[WC] SnPb2Si3C4Ge2 (P1) (remark: doubtful: it includes the strain energy of another functional's geometry): mixing enthalpy with respect to Cm Sn3Si3C4Ge2 and Cm Pb3Si3C4Ge2 = -10.15 meV/atom